With DFT (r2SCAN), we obtain for S-doped Σ5 (310)[001] symmetric tilt grain boundary in fcc Rh (1.09 solute atoms per nm²) (remark: this method missed its lab check) a lowest segregation energy E_seg,min with respect to the most stable solute site in bulk Rh (negative if bound) of -1.84 eV.
With rev-vdW-DF2//r2SCAN+rVV10, we obtain for HfCl4 adsorbed on a full inhibitor layer of pyridine (bound by pyridine → C5H4N* + ½ H2; 4.6 per nm²) on pristine Mo(110) (1.54 nm² cell) (remark: not checked against measurements) a molecular E_ads, negative for exothermic adsorption of -0.30 eV.
Calculations on TaCl5 adsorbed on bare Ir(111) (coverage 0.98 per nm², intact) with r2SCAN+rVV10 (remark: this method missed its lab check) yield an energy of adsorption, negative when adsorption is favorable of -2.84 eV.
Calculations on the gas-phase dissociative electron attachment e⁻ + WPhCl5 → WCl5⁻ + Ph with ωB97M-V//ωB97X-D3(BJ) (remark: not checked against measurements; far from the other functionals) yield a thermodynamic threshold energy at 0 K of -2.32 eV.
With r2SCAN+rVV10 on rescaled PBEsol geometries, we obtain for the tin impurity atom on the (0001) facet of Ru [P6₃/mmc] (unreconstructed, with the A step (close-packed, with a square microfacet), on the vicinal (01-19) surface with terraces 10.5 Å wide on average, between A and B steps in turn, one Sn per 8.1 Å of step, relative to Sn in place of a top-layer Ru atom in the terrace's middle) (remark: not checked against measurements) a substitutional site energy at a step-edge Ru position of -0.35 eV, a site energy E_site of an impurity substituting for an outermost-layer Ru atom at the bottom of the step of 0.80 eV, a site energy E_site as an adatom attached to the step edge (bulk reference for the extra host Ru atom) of -0.32 eV and a site energy of the solute adsorbed on the terrace, with a bulk reservoir for the extra ruthenium atom of 0.78 eV.
Calculations on a Pt dopant on a Si site (Pt_{Si}) in β-Si₃N₄ (net spin 1 μB at charge -1 and 0 μB at charge -2) with DFT (r2SCAN) (remark: the spin is unsure; this method missed its lab check) yield a (-2/-1) thermodynamic transition level above the valence band edge of 2.68 eV and a (-2/-1) thermodynamic transition level below the conduction band edge of 2.31 eV.
With hybrid DFT (HSE06), we obtain for a missing Al atom (v_{Al}) in theta-Al₂O₃ (charge -1, spin 1, on the Al site with 4 O at a mean 1.77 Å, about C2h symmetry, nucleus: Al with 6 O at 1.89 to 1.96 Å, part of the defect, 3.61 Å from the atom with the most spin) (remark: the isotropic part lacks core polarization) an isotropic component of the aluminum-27 hyperfine interaction of -0.57 MHz and a b(²⁷Al) = (A_∥ − A_iso)/2 of 0.41 MHz.
With HSE06 on r2SCAN geometries, we obtain for an O atom (bonded to 3 In; 2.99 Å from the defect) at an O vacancy holding one H (charge -1; as H on metal; the missing O was bonded to 1 In, 1 Ga and 2 Zn; nearest metals Ga at 1.7 Å, Zn at 2.0 Å, Zn at 2.4 Å, In at 3.1 Å and Ga at 3.2 Å) in am-InGaZnO₄ (remark: such values missed their lab check; a learned potential made the glass; it may ionize in a larger cell; metals trap two of the electrons, and in HSE06 such forms are almost never as stable as charge +1) a ¹⁷O quadrupole coupling constant (C_Q) of 5.61 MHz.
Calculations on the acid hydrolysis of the Si-N bond in the silicon oxynitride cluster model Si(OSiH₃)(NH₂)₂-NHSiH₃ by aqueous H₃O⁺ (3 further explicit waters, etchant at 1 mol/L, associative path) with r2SCAN-D4/SMD//B3LYP-D4 (remark: this method missed its lab check) yield a Gibbs free energy change from the separated reactants to the fourth intermediate (an adduct) at 25 °C of -36.1 kJ/mol, a Gibbs free energy of the fifth transition state (3 H transfers) relative to the separated reactants at 25 °C of -26.4 kJ/mol, a free-energy difference at 25 °C (fifth intermediate, an adduct, minus separated reactants) of -74.3 kJ/mol, a Gibbs free energy of TS6 (Si-N bond cleavage) relative to the separated reactants at 25 °C of -55.9 kJ/mol and a Gibbs free energy change from the separated reactants to the product complex at 25 °C of -102.0 kJ/mol.
Calculations on HfCuSi₂ [P4/nmm] (r2SCAN structure) with r2SCAN + Boltzmann transport with a constant mean free path (remark: this method missed its lab check) yield a Hall carrier concentration n_H at 295 K (from the magnitude of the mean R_H) of 1.29 ×10²² cm⁻³ and a μ_H(295 K) per nm of mean free path of 3.28 cm² V⁻¹ s⁻¹.
With r2SCAN+rVV10, we obtain for wurtzite-type Al₀.₆₇Sc₀.₃₃N containing 4.17 at.% substitutional phosphorus on an anion basis (stress-free, one quasi-random Al32Sc16P2N46 cell) a volume per cation of 23.66 Å^3, a c/a ratio of 1.538 and an average internal parameter u of 0.3935.
With DFT (r2SCAN), we obtain for Ge migration by the interstitial mechanism in diamond cubic Si [Fd-3m] (path: the lowest for long-range travel, charge 0) an E_m of 0.43 eV.
With LAK on r2SCAN geometries, we obtain for an O atom (neighbours In at 2.05 Å (which has 4 O), Zn at 2.06 Å (4 O), In at 2.16 Å (5 O), In at 2.38 Å (6 O); 2.68 Å from the defect) at interstitial H (charge 0; as H on metal; nearest metals Zn at 1.7 Å, Ga at 3.0 Å, Zn at 3.4 Å, In at 3.4 Å and In at 3.5 Å) in amorphous In-Ga-Zn-O (In:Ga:Zn = 2:1:2) (remark: a learned potential made the glass; the structure isn't a minimum in HSE06; this form is never the stable one in HSE06) a ¹⁷O isotropic hyperfine coupling constant of -37.8 MHz, a principal ¹⁷O hyperfine coupling constant of smallest magnitude of -24.2 MHz, a principal ¹⁷O HFCC (middle in magnitude) of -24.3 MHz and a ¹⁷O hyperfine principal value (largest in magnitude) of -65.0 MHz.
Calculations on the reaction O-H* + MoO2Br2 → O-MoO2Br* + HBr at a full inhibitor layer of bis(dimethylamino)dimethylsilane (bound by SiMe2(NMe2)2 + H* → SiC4H12N* + C2H7N; 2.1 per nm²), less one molecule per cell, on amorphous SiO₂ with 4.1 OH/nm² (1.45 nm² cell, gas at 10 Pa) with transition-state theory on r2SCAN+rVV10 (remark: not checked against measurements; a higher saddle may lie on the way; an unconfirmed saddle; one patch of a glass that a learned potential made; the reference layer relaxed to a lower form; the slab has a lower form; with estimated vibrations) yield an Arrhenius E_a of the reaction from the adsorbed state at 400 °C of 0.71 eV, a log10 of the frequency factor for reaction of the adsorbed molecule in s⁻¹ at 400 °C of 12.9, a decadic logarithm of the rate coefficient in s⁻¹ for reaction out of the adsorbed state at 400 °C of 7.6, a log10(k_−1/s⁻¹) for the reverse step at 400 °C of 10.4 and a log10 of the reaction probability at 400 °C of -4.5.
Calculations on GaN (space group P63mc) with 2.08% Si occupancy of the Ga sites (9.2×10²⁰ Si atoms per cm³) (periodic array of neutral dopants, at the undoped r2SCAN lattice, no spin-orbit coupling) with LAK on r2SCAN geometries (remark: not checked against measurements) yield a VBM energy of the doped crystal relative to the pristine VBM, after alignment at the host cores of -0.042 eV, a spectral weight retained by the valence band edge of 95 %, a Si character at the top of the valence band of 0.2 %, a conduction-band shift ΔE_c relative to the undoped crystal, aligned at the host cores of -0.050 eV, an unfolded spectral weight of the conduction band minimum of 100 % and a Si share of the CB edge of 0.6 %.
Calculations on substitutional Ag on the Sn site in freestanding SnO monolayer with dielectric-dependent range-separated hybrid r2SCAN (remark: such values missed their lab check) yield a (-1/0) thermodynamic transition level above the valence band edge of 1.80 eV, a (-1/0) thermodynamic transition level below the conduction band edge of 3.82 eV and an ε(0/-1) − E_vac of -5.25 eV.
With PBE0-D3(BJ), we obtain for the gas-phase reaction Zr(NMe2)3(OSiH3) → Zr(NMe2)3 + OSiH3 (remark: not checked against measurements) a bond dissociation enthalpy at 298 K of 545.0 kJ/mol and a reaction entropy at 298 K and 1 bar of 161 J/(mol K).
Calculations on an O atom (bonded to 2 Si at 1.60 Å with an angle of 148°; 3.4 Å from the defect's centre; 6.6 Å into the amorphous SiO2 from the interface) at a Si dangling bond (backed by three O) (charge 0; spin moment 1 μB; 3.3 Å into the amorphous SiO2 from the interface) in a stack of SiO₂ on (001) silicon (model 4) with PBEsol ΔSCF on HSE06 geometries (remark: atoms' shifts narrowly missed their lab check; one small model of the interface; the mean of any spin-split line) yield an O 1s chemical shift from the average binding energy in the bulk-like region of the amorphous SiO₂ in the absence of the defect of -0.10 eV.
With r2SCAN+rVV10, we obtain for a free-standing (001) slab of monoclinic (P21/c) HfO₂ with 6 cation layers (with 2 HCl taken up on each face per 26 Å² cell) (remark: not checked against measurements) a surface formation energy (mean of both faces, relative to the crystal and free HCl at 0 K) of -0.07 J m-2, a total energy referenced to the bulk monoclinic (P21/c) crystal and isolated HCl molecules at T = 0 K of -19.8 meV per cation and a ΔE_ads per HCl vs. the bare slab (exothermic if negative) of -1.732 eV.
With DFT-PBEsol, we obtain for Pt_3 on clean β-Mo₂N(001) (lowest heaped or upright form) a shortest intracluster Pt–Pt distance of 2.45 Å, a closest contact with a surface N atom of 2.02 Å, a total Bader charge of the cluster of -1.13 e, a Hirshfeld net spin population N↑ − N↓ of the cluster of 0.0 μ_B and an E_adh, frozen free-cluster reference (positive = bound) of 8.87 eV.
Calculations on an In atom (bonded to 5 O; 3.10 Å from the defect) at interstitial H (charge +1; as a hydroxyl; nearest metals Ga at 2.5 Å, In at 2.7 Å, Ga at 2.8 Å, In at 3.1 Å and Ga at 3.2 Å) in amorphous In-Ga-Zn oxide (In:Ga:Zn = 1:4:1) with DFT (r2SCAN) (remark: not checked against measurements; a learned potential made the glass; without the cell's charged background, about 0.2 eV higher per unit of positive charge; with the core hole its sign may differ) yield an In 1s binding energy shift in the initial-state approximation, relative to the In mean in the pristine film of -0.24 eV and an initial-state In 1s core-level shift (CLS) from the same atom's binding energy in the pristine structure of 0.02 eV.
With hybrid DFT (HSE06), we obtain for V_O defect in the interface region of a-HfO₂ on a-InGaZn₄O₇ (2.9 Å into the amorphous InGaZn4O7 from interface 2, total charge +1, reaction: H in the O vacancy → the vacancy + H on a nearby anion) (remark: one path at one site in one model; an end point may not be fully relaxed; may include a change elsewhere in the stack; not checked against measurements) an E_FS − E_IS of 0.28 eV.
Calculations on Co(0001) with adsorbed CHOH with rev-vdW-DF2 (remark: some starts fell apart, so it may be short-lived) yield a shortest adsorbate-to-substrate C–Co bond distance of 1.95 Å, a shortest adsorbate-to-substrate H–Co bond distance of 1.63 Å, an adsorbate C–H bond length of 1.23 Å, an adsorbate C–O bond length of 1.37 Å and an adsorbate O–H bond length of 0.98 Å.
In experiments on GaN (P63mc), the defect level above the valence band is 0.6 eV (for As, donor-like state, approximate value). Calculations on an As dopant on a Ga site (As_{Ga}) in GaN (net spin 1 μB at charge +1 and 0 μB at charge 0) with DD-r2SCAN (remark: one charge is never the lowest (negative U)) yield a (0/+1) thermodynamic transition level above the valence band edge of 2.68 eV and a (0/+1) thermodynamic transition level below the conduction band edge of 1.01 eV.
Calculations on dissociative electron attachment to gas-phase C₂F₅Br yielding C₂F₅⁻ + Br (parent molecule: bromopentafluoroethane) with PBE0-D3(BJ)//ωB97X-D3(BJ) (remark: not checked against measurements) yield a thermodynamic threshold energy at 0 K of 1.20 eV.
Calculations on a Ga atom (bonded to 3 N at 1.89 to 2.00 Å and 1 O at 2.01 Å; 2.2 Å from the defect's centre; 0.4 Å into the GaN from the interface at the N face (000-1) of GaN) at interstitial H (charge +1; 2.5 Å into the GaN from the interface at the N face (000-1) of GaN) in a stack of SiO₂ on polar GaN surfaces with PBEsol ΔSCF on HSE06 geometries (remark: atoms' shifts narrowly missed their lab check; one small model of the interface) yield a ΔE_B(Ga 2p) with respect to the mean E_B inside the GaN without the defect of 1.37 eV, an initial-state term of the Ga 2p XPS chemical shift, measured from the mean peak position within the GaN layer of the defect-free model of 1.19 eV and a screening part of ΔBE(Ga 2p) vs. avg. BE inside defect-free GaN of 0.18 eV.
With DFT (r2SCAN), we obtain for a freestanding 1.07-nm-diameter nanowire oriented along the [0001] direction of TaN [P6̄m2] (24 atoms per repeat, as Ta12N12, 300 K, current along the wire, by projection on atomic spheres) (remark: magnetic here, unlike the bulk, perhaps spuriously; functionals differ widely on its moments) a proportion of the total ballistic conductance G_bal on atoms with reduced coordination of 73.0 %.
Calculations on gaseous AsH(NH2) (name: amidohydridoarsenic) with ωB97M-V//ωB97X-D3(BJ) yield an energy change on structural relaxation of the cation after vertical ionization of -0.29 eV and an energy of the relaxed anion relative to the anion at the neutral geometry of -0.50 eV.
Calculations on isolated Mo atom on defective free-standing ML 1T-ZrS₂ (one V_S, upper S sublayer) (at the transition state for passing through) with r2SCAN+rVV10 (remark: the top is a crossing of two electronic states) yield a signed height from the midplane of the layer, positive above of -0.58 Å, a q_Bader(Mo) of 0.32 e, a d_min(Mo–S) of 2.23 Å, a d_min(Mo–Zr) of 2.59 Å and a sheet deformation energy of 4.24 eV.
Calculations on a Zn atom (neighbours O at 1.97, 2.04 and 2.12 Å; H at 1.58 Å; nearest metal Zn at 2.78 Å; 1.58 Å from the defect) at an O vacancy holding two H (charge 0; as two H on metals; the missing O was bonded to 1 Ga and 3 Zn; nearest metals Ga at 1.9 Å, Zn at 2.0 Å, Zn at 2.0 Å, Zn at 2.3 Å and Ga at 3.4 Å) in amorphous In-Ga-Zn-O (In:Ga:Zn = 1:3:6) with HSE06 on r2SCAN geometries (remark: such values missed their lab check; a learned potential made the glass; the sign means little, as η is near 1) yield a ⁶⁷Zn NMR quadrupolar coupling parameter C_Q of 34.9 MHz and a quadrupolar asymmetry parameter η_Q of 0.91.
With DD-r2SCAN, we obtain for N on P's site next to interstitial H in zinc-blende InP [F-43m] (in its lowest form at each charge) a relaxation volume in charge state +1 with the Fermi level at the valence band maximum of -4.8 Å^3, a trace of the relaxation volume tensor for q = +1, E_F at the CBM of 9.2 Å^3, a biaxial strain coefficient of the formation energy ((001) plane, tensile strain positive) in charge state +1, Fermi energy at the valence-band maximum of 19 meV/%, a minimum ∂E_form/∂ε over orientations, uniaxial tension along [110] with lateral relaxation, charge state +1, Fermi level at E_v of -18 meV/% and a strain coefficient of the formation energy (tension positive) for uniaxial loading along [110] with free lateral relaxation, most positive over orientations, charge +1, Fermi level at E_V of 37 meV/%.
Calculations on a top Ga atom (originally bonded to 3 O) carrying 3 Cl and 2 py (the surface has 3 H on its O atoms; py = pyridine) on bare (010) face of beta-phase Ga₂O₃ (1.37 nm² cell) with r2SCAN+rVV10 (remark: a state may be metastable; crowded by its periodic images; the surface is metastable, as it has a lower form) yield an atomic charge of Ga from Bader analysis of 1.81 e, a Σq_Bader over the ligands of -1.64 e, a Δz of the Ga atom (positive outward) of 2.43 Å, a shortest Ga–surface bond length of 1.91 Å and a number of remaining Ga–surface bonds of 1.